First-principles data

r2SCAN predicts that Ba2CuGeSi2 (space group No. 69) has a mean Bader charge (Ba) of 1.23 e, a mean Bader charge (Cu) of -0.35 e, a mean Bader charge (Ge) of -0.88 e and a mean Bader charge (Si) of -0.61 e.
r2SCAN+rVV10 predicts that Ba6Pd2Ge (space group Fmmm) has a shear modulus of 8.6 GPa, a Young's modulus of 22.3 GPa, a Poisson ratio of 0.29, a density of 5.05 g/cm³, a hydrostatic bulk modulus of 17.1 GPa and a universal anisotropy index of 1.7.
r2SCAN gives Rb2Ag(SCN)3 (space group No. 14) a field gradient Vzz (Ag) of -5.17 ×10²¹ V/m² and a field gradient's asymmetry (Ag) of 0.93.
r2SCAN+rVV10 gives C8H8O2 (space group No. 2) an elastic constant (C11) of 14.8 GPa, an elastic constant (C12) of 8.4 GPa, an elastic constant (C13) of 8.9 GPa, an elastic constant (C22) of 18.1 GPa, an elastic constant (C23) of 19.5 GPa and an elastic constant (C33) of 40.1 GPa.
r2SCAN gives VMo4Cr (space group P4/mmm) a volume of 14.5 Å³/atom.
r2SCAN shifted to the HSE06 gap predicts that K3(B12H12)Cl (space group R-3m) has a refractive index at long wavelengths of 1.75, an electronic permittivity of 3.07, a refractive index at 589 nm of 1.78, a birefringence at long wavelengths of 0.006, a birefringence at 589 nm of 0.007 and a Abbe number of 43.
r2SCAN gives Mg6AuSn2 (space group No. 71) a states at the Fermi level of 0.41 per eV per atom.
r2SCAN gives Mg5Au3In (space group No. 193) a volume of 19.0 Å³/atom.
r2SCAN gives CoPd2 (space group No. 71) an absorption of a small sphere in water (400 to 700 nm) of 14 μm²/μm³ and an absorption of a small sphere in water (700 to 1350 nm) of 3.8 μm²/μm³.
r2SCAN predicts that HfTaNiSi2 (space group No. 12) has a states at Fermi level with spin-orbit coupling of 0.44 per eV per atom and a cohesive energy with spin-orbit coupling of 6.26 eV/atom.
r2SCAN predicts that ordered ScSb0.75As0.25 (space group No. 65) has an interband ε2 (3 eV) of 16 and an interband ε2 (5 eV) of 7.6.
r2SCAN predicts that Y2Ni4RhSi3 (space group No. 115) has a resistivity times mean free path along worst axis of 22.4 ×10⁻¹⁶ Ω m².
r2SCAN gives Ca2La3Sn3 (space group P63/mcm) a log moment slope with log volume of 0.27 and a hydrostatic bulk modulus of 44.0 GPa.
r2SCAN gives K5Hf2F13 (space group No. 12) a hole mass (along b) of 10 m_e.
r2SCAN gives Y2ScInC (space group P4/mmm) an interband ε2 (3 eV) of 14 and an interband ε2 (5 eV) of 7.2.
r2SCAN+rVV10 predicts that HfMo2O8 (space group No. 164) has a distance to the next valence band of 0.00 eV.
r2SCAN predicts that Na3AuIn3O8 (space group No. 12) has a magnetic moment of 0.00 μB/atom.
r2SCAN predicts that MgCr2Se4 (space group Fd-3m) has a field gradient Vzz (Mg) of 0.00 ×10²¹ V/m², a field gradient Vzz (Cr) of -0.95 ×10²¹ V/m², a field gradient's asymmetry (Cr) of 0.00, a quadrupole coupling size (Cr) of 3.44 MHz, a highest NQR line (Cr) of 1.72 MHz and a field gradient Vzz (Se) of -0.89 ×10²¹ V/m².
r2SCAN gives Pd7InAs2 (space group No. 139) a reflectance (450 nm) of 53 %, a reflectance (550 nm) of 59 %, a reflectance (633 nm) of 63 % and a reflectance (650 nm) of 64 %.
r2SCAN gives FeCo4Ni4 (space group No. 139) an interband ε2 (3 eV) of 15 and an interband ε2 (5 eV) of 4.3.
r2SCAN predicts that Ca7MnN6 (space group No. 60) has a mean Bader basin volume (Ca) of 13.3 Å³, a mean Bader basin volume (Mn) of 8.9 Å³ and a mean Bader basin volume (N) of 19.1 Å³.
r2SCAN+U gives Ca2MnCr2O8·2H2O (space group No. 2) an energy above hull of 77 meV/atom and a density of 3.29 g/cm³.
r2SCAN+rVV10 predicts that ZnIn2SnAs4 (space group No. 121) has a formation energy of -0.30 eV/atom.
r2SCAN shifted to the HSE06 gap predicts that SiO2 (space group No. 20) has an onset of direct absorption at 1 per μm of 9.21 eV, a calculated onset above band gap of 1.73 eV, an onset of direct absorption at 10 per μm of 9.56 eV, a direct absorption at 589 nm of 0.00 per μm and an efficiency of an ideal solar cell 0.5 μm thick by direct absorption of 0.0 %.
r2SCAN predicts that La8Co3Zn2 (space group No. 10) has a nearest neighbours (La–Co) of 2.29 Å and a nearest neighbours (La–Zn) of 3.08 Å.
r2SCAN+U gives LaCe2UO8 (space group Pmmm) an energy above hull of 22 meV/atom and a density of 7.91 g/cm³.
r2SCAN gives YSb3O9 (space group No. 11) a mean Bader basin volume (Y) of 12.2 Å³, a mean Bader basin volume (Sb) of 9.0 Å³ and a mean Bader basin volume (O) of 13.3 Å³.
r2SCAN gives SrCa4Ir (space group No. 71) a resistivity times mean free path along worst axis of 32.2 ×10⁻¹⁶ Ω m².
r2SCAN+rVV10 gives Pb4O2SBr2 (space group C2/m) an electron effective mass of 0.29 m_e.
r2SCAN predicts that Sr5Pd2Ga (space group No. 140) (remark: metallic, and in good metals electrons carry most of the heat) has a bulk over shear modulus of 1.90, a longitudinal sound speed of 3.34 km/s, a transverse sound speed of 1.86 km/s, a mean sound speed of 2.07 km/s, a Debye temperature of 193 K and a minimum lattice thermal conductivity of 0.38 W/(m K).
r2SCAN+rVV10 predicts that C16H18Cu3N2O18P4 (space group No. 2) has an electrons per atom (filled shells, N 2p) of 3.5, a band centre from the valence band top (filled shells, N 2p) of -6.96 eV, an electrons per atom (filled shells, H 1s) of 0.6, a band centre from the valence band top (filled shells, H 1s) of -6.36 eV, an electrons per atom (filled shells, Cu 3d) of 9.2 and a band centre from the valence band top (filled shells, Cu 3d) of -1.89 eV.
r2SCAN predicts that Nb6Zn7 (space group No. 166) has a states at the Fermi level per eV per atom of its element (Nb 4d) of 0.59 and a states at the Fermi level per eV per atom of its element (Zn 3d) of 0.014.